Compound & Symmetry & Case & Theory & Surface energy [J m⁻²] \\
\hline
NiV9O15 & P-1 & (10-1) surface & r2SCAN+rVV10 & 1.63 \\
HgNd$_{2}$O$_{4}$ & #12 & (001) surface plane & r2SCAN & 0.59 \\
NiTbGe$_{2}$ & #63 & (111) surface plane, spin-paired calculation & r2SCAN & 1.23 \\
HgAsO$_{3}$ & #162 & (10$\bar{1}$2) surface plane & r2SCAN & 0.51 \\
hafnium silicon telluride (HfSiTe) & #129 & (001) surface plane & r2SCAN+D4 & 0.17 \\
InAl2P3 & Cc & (33-1) surface & r2SCAN & 0.93 \\
lead(II) zirconate (PbZrO$_{3}$) & #38 & (122) surface plane & r2SCAN+rVV10 & 1.33 \\
BeCu$_{4}$Er & #160 & (10$\bar{1}$7) surface plane & r2SCAN & 1.85 \\
Mo$_{15}$Y$_{16}$O$_{48}$Te & #2 & (112) surface plane & r2SCAN+U & 1.40 \\
ZnSiAsP & I212121 & (211) surface & r2SCAN & 0.93 \\
InAuZr$_{6}$ & #200 & (211) surface plane & r2SCAN & 1.77 \\
Nb3B4 & Immm & (114) surface & r2SCAN & 2.99 \\